First-principles data

| formula | symmetry | case | functional | result |
|---|---|---|---|---|
| LiAg2Sb | #139 | - | GGA-PBEsol | formation energy from the elements -0.22 eV atom⁻¹ |
| WOsAl | #107 | - | r²SCAN | calculated band-gap energy 0.00 eV |
| Fe2BeAs2 | #11 | (10-2) face | r²SCAN | vacuum work function 4.20 eV |
| BeGeN2 | #33 | temperature: 300, mass of: Be, mass: 65.4 | Boltzmann equation in r2SCAN, with Be's mass set to 65.4 | Tr(κph)/3 at T = 300 K from the phonon Boltzmann equation at the r2SCAN level, with one atomic species assigned a different mass 56.68 W/(m K); phonon thermal conductivity κph in the highest-κ direction at 300 K, from the Boltzmann equation with r2SCAN and a modified mass for one element 57.94 W/(m K); κ_lat along the lowest-conductivity axis (T = 300 K, BTE, r²SCAN, mass of one atomic species changed) 54.45 W/(m K); κL,max/κL,min at 300 K (r²SCAN, BTE, mass of one element modified) 1.06; direction-averaged κL at 300 K without isotope scattering (r2SCAN phonon BTE, modified atomic mass for one element) 59.42 W/(m K); mean relative phonon linewidth at 300 K (BTE, r2SCAN, one element's mass changed) 0.54 % |